DFT results

Within r2SCAN+U+rVV10, monoclinic K2NaCrBr6 in P2_1/c is found to have an electric field gradient Vzz at K of -0.68 ×10²¹ V/m², a K quadrupolar asymmetry parameter ηQ of 0.28, a K NQCC (absolute value) of 0.994 MHz, a K NQR frequency ν_NQR (highest line) of 0.503 MHz, an electric field gradient Vzz at Na of 0.102 ×10²¹ V/m² and a Na quadrupolar asymmetry parameter ηQ of 0.77.
monoclinic NaGd2RuO6 in P2_1/c was studied in r2SCAN, where its electric field gradient Vzz at Na equals 0.51 ×10²¹ V/m², its Na quadrupolar asymmetry parameter ηQ equals 0.70, its Na NQCC (absolute value) equals 1.28 MHz, its Na NQR frequency ν_NQR (highest line) equals 0.690 MHz, its electric field gradient Vzz at Gd equals -18.1 ×10²¹ V/m² and its Gd quadrupolar asymmetry parameter ηQ equals 0.77.
monoclinic Li2ZnSnS4 in Pc was studied in r2SCAN, where its electric field gradient Vzz at Zn equals -0.56 ×10²¹ V/m², its Zn quadrupolar asymmetry parameter ηQ equals 0.31, its Zn NQCC (absolute value) equals 1.65 MHz, its Zn NQR frequency ν_NQR (highest line) equals 0.487 MHz, its electric field gradient Vzz at Sn equals 0.81 ×10²¹ V/m² and its Sn quadrupolar asymmetry parameter ηQ equals 0.84.
Within r2SCAN, rhombohedral Sc3TiCo8 in R3m is found to have an electric field gradient Vzz at Ti of -0.14 ×10²¹ V/m², a Ti quadrupolar asymmetry parameter ηQ of 0.00, a Ti NQCC (absolute value) of 0.821 MHz and a Ti NQR frequency ν_NQR (highest line) of 0.176 MHz.
Within r2SCAN, monoclinic Pd(SeO3)2 in P2_1/c is found to have an electric field gradient Vzz at Se of -34.2 ×10²¹ V/m² and a Se quadrupolar asymmetry parameter ηQ of 0.07.
Within r2SCAN, HfZrTiNi2Pd2As4 in Pm is found to have an electric field gradient Vzz at Hf of -11.3 ×10²¹ V/m², a Hf quadrupolar asymmetry parameter ηQ of 0.46, a Hf NQCC (absolute value) of 918 MHz, a Hf NQR frequency ν_NQR (highest line) of 193 MHz, an electric field gradient Vzz at Zr of 4.95 ×10²¹ V/m² and a Zr quadrupolar asymmetry parameter ηQ of 0.70.
Within r2SCAN, SnNb2O6 in C2/c is found to have an electric field gradient Vzz at Sn of -19.8 ×10²¹ V/m², a Sn quadrupolar asymmetry parameter ηQ of 0.23, an electric field gradient Vzz at Nb of 5.74 ×10²¹ V/m², a Nb quadrupolar asymmetry parameter ηQ of 0.26, a Nb NQCC (absolute value) of 44.4 MHz and a Nb NQR frequency ν_NQR (highest line) of 7.36 MHz.
trigonal TlRuTeO6 in P312 was studied in r2SCAN, where its electric field gradient Vzz at Tl equals -10.4 ×10²¹ V/m², its Tl quadrupolar asymmetry parameter ηQ equals 0.00, its electric field gradient Vzz at Ru equals 2.95 ×10²¹ V/m², its Ru quadrupolar asymmetry parameter ηQ equals 0.20, its Ru NQCC (absolute value) equals 32.8 MHz and its Ru NQR frequency ν_NQR (highest line) equals 9.76 MHz.
Within r2SCAN, Ti6Pt7Al16 in Fm-3m is found to have an electric field gradient Vzz at Ti of 1.55 ×10²¹ V/m², a Ti quadrupolar asymmetry parameter ηQ of 0.00, a Ti NQCC (absolute value) of 9.26 MHz and a Ti NQR frequency ν_NQR (highest line) of 1.98 MHz.
Sr2Pd4Ge3Bi in P-4m2 was studied in r2SCAN, where its electric field gradient Vzz at Sr equals 1.40 ×10²¹ V/m², its Sr quadrupolar asymmetry parameter ηQ equals 0.57, its Sr NQCC (absolute value) equals 10.3 MHz, its Sr NQR frequency ν_NQR (highest line) equals 1.68 MHz, its electric field gradient Vzz at Bi equals -48.3 ×10²¹ V/m² and its Bi quadrupolar asymmetry parameter ηQ equals 0.00.
Within r2SCAN+rVV10, monoclinic Cs3AuTe in P2_1/m is found to have an electric field gradient Vzz at Te of 4.58 ×10²¹ V/m² and a Te quadrupolar asymmetry parameter ηQ of 0.91.
rhombohedral MnGeF6 in R-3 was studied in r2SCAN+U, where its electric field gradient Vzz at Mn equals -0.55 ×10²¹ V/m², its Mn quadrupolar asymmetry parameter ηQ equals 0.01, its Mn NQCC (absolute value) equals 4.41 MHz, its Mn NQR frequency ν_NQR (highest line) equals 1.32 MHz, its electric field gradient Vzz at Ge equals -0.34 ×10²¹ V/m² and its Ge quadrupolar asymmetry parameter ηQ equals 0.00.